Computed values

At the HSE06-D3(BJ)//r2SCAN+rVV10 level, the etch step Br2(g) → Br (on 1 In and 1 Zn) + Br (on 1 O) (Br2 breaking its Br-Br bond) on bare surface of noncrystalline InGaZnO4 (1.16 nm² slab model) (remark: not checked against measurements; one patch of a glass that a learned potential made) shows an E_ads = E(surface + reactant) − E(surface) − E(reactant) of -1.39 eV and a ΔE_rxn from isolated reactants to product of -1.14 eV.

At the vdW-DF2 level, SiH4 adsorbed on bare tetragonal W2N(001), of the β-Mo2N type (coverage 0.68 per nm², reacted: split into SiH (on W) and 3 × H (on W), 3 Si-H bonds opened) (remark: the surface is metastable, as it has a lower form) shows a shortest H_ads–W_surf bond distance of 1.76 angstrom.

At the HSE06 on r2SCAN+rVV10 geometries level, an antiparallel-stacked HfS2 bilayer in the AbC AcB configuration (under +4% biaxial strain, stacking listed bottom to top, anions in uppercase) (remark: not checked against measurements) shows a valence band maximum with respect to the top-side vacuum level, at 0.29 of the Γ→K distance of -7.141 eV, a layer 1 character of the valence-band maximum (bottom layer = 1) of 49 %, a layer 2 character of the valence-band maximum (bottom layer = 1) of 51 %, an E_CBM at M w.r.t. the vacuum above the top surface of -4.775 eV, a layer-resolved CBM weight (layer 1, numbered bottom to top) of 59 % and a layer-resolved CBM weight (layer 2, numbered bottom to top) of 41 %.

At the rev-vdW-DF2 level, ScCp adsorbed on Al/Sc-terminated Al3Sc(111) shows a sum of net atomic Bader charges over the adsorbate of 0.76 e, a ΔΦ (after minus before adsorption) at one adsorbate per 1.16 nm² of -0.60 eV and a maximum harmonic vibrational wavenumber of the adsorbate of 3138 1/cm.

According to ωB97M-V//ωB97X-D3(BJ), the gas-phase dissociation RuCpEt⁺ → RuCp + C2H5⁺ (remark: not checked against measurements) has a dissociation energy (T = 0 K) of 4.52 eV.

At the transition-state theory on HSE06-D3(BJ)//r2SCAN+rVV10 level, the reaction O-H* + Ru(EtCp)(dmpd) → O-Ru(EtCp)* + Hdmpd (Ru(EtCp)(dmpd) = (2,4-dimethylpentadienyl)(ethylcyclopentadienyl)ruthenium) on amorphous Ta2O5 with 4.7 OH per nm² (1.27 nm² cell, gas at 10 Pa) (remark: r2SCAN+rVV10 missed its lab check on sticking probabilities; a lower path may exist; one patch of a glass that a learned potential made; the saddle may be that of another motion; the slab has a lower form; with estimated vibrations) shows an Arrhenius activation energy at 250 °C, relative to the adsorbed state of 0.79 eV, a log10 k_fwd (k_fwd in s⁻¹, adsorbed reactant) at 250 °C of 5.2, a log10(k_rev/s⁻¹) at 250 °C of 11.0 and a log10 of the one-way (forward) rate per site in s⁻¹ at 250 °C, with no reverse reaction of 4.1.

According to r2SCAN+rVV10, the reaction Ge2H6(g) → GeH3* + GeH3* (dissociative adsorption; GeH3 goes to the Ge atom and GeH3 to the Si atom) at two neighbouring rebonded atoms at a step's foot (bare Si and bare Ge) on Si(001)-(2×1):H surface with SB steps of the rebonded type, bare only at the reaction site (lateral cell area of 4.73 nm²) (remark: not checked against measurements; other bonds change too; the product isn't quite the equation's) has an energy of reaction, from isolated reactants to product of -1.18 eV.

According to PBEsol, perovskite SrTiO3 with 1 Na for Sr and 1 F for O in 4 formula units (lowest arrangement found, stress-free, space group Cm) (remark: not checked against measurements; its symmetry isn't settled) has a lowest Γ-point optical phonon frequency (20-atom cell, no LO-TO splitting) of 25 1/cm and a frequency of the highest zone-center optical mode (20 atoms per cell, no LO/TO splitting) of 833 1/cm.

According to r2SCAN+rVV10, a surface Si atom (bonded to O and 2 C, and to O of the adsorbate; 1.4 Å below the adsorbate-free surface's top heavy atom) beside reacted CF3COOH (turned into C3H4F3O2 (with CH3 from the slab, on Si)) on SiO2(101) (α-cristobalite, OSiMe3: 2.4 nm⁻², OH: 2.4 nm⁻²) (surface coverage 0.61 nm⁻²) (remark: one of several forms of this termination; other products may be lower) has an internuclear distance of the silicon-oxygen bond of 1.65 angstrom, an internuclear distance of the silicon-carbon bond of 1.85 angstrom and a surface–adsorbate Si–O bond length of 1.66 angstrom.

According to r2SCAN+rVV10, a single Ir adatom at a B step (with a triangular microfacet) of Rh(111) (remark: this method missed its lab check on barriers; the adatom is metastable, as it's lower once it enters or rearranges the surface; the slab's magnetism may be an artefact) has an upper-terrace diffusion barrier (hopping) of 0.263 eV, a diffusion barrier for hopping along the lower step edge of 0.830 eV, an E_hop for descent over the step (from the upper edge) of 0.578 eV, a saddle-point energy for hopping down the step relative to the terrace-diffusion saddle point of 0.396 eV, an Ea for step descent by exchange (initial state at the upper step edge) of 0.075 eV and an ES barrier for descent by exchange, E_saddle(step) − E_saddle(terrace) of -0.107 eV.

According to r²SCAN, an unsupported (0001) film with a thickness of 0.8 nm, made of molybdenum phosphide in P-6m2, #187 (5 atomic planes, Mo termination on each side, ordered Cl adsorption on the top surface at 5.5 atoms nm⁻², [11-20] transport at 300 K) (remark: not checked against measurements; the adsorbed atoms are so close that they probably repel and overlap; for the clean film: magnetic here, unlike the bulk, perhaps spuriously; for the clean film: functionals differ widely on its moments) has a G_bal/G_bal,clean along the same crystal direction of 0.925.

At the ωB97M-V//ωB97X-D3(BJ) level, bond scission in a free Sn(OAc)2 molecule to form Sn(OAc) and OAc (remark: not checked against measurements) shows a BDE at 0 K of 4.26 eV.